formula  space group  system  functional  theoretical smallest direct gap [eV]
Mg2BN2Br  -  (010) film, about 10 Å thick  DFT-PBEsol  2.328
Bi2O6U  P-3m1  -  DFT-HSE06  3.399
In2Ga2N3As  R3m  (11-20) surface, 3.5 Å film  DFT-PBEsol  1.745
hexagonal H3O3Y  P6_3/m  -  N12-SX  5.671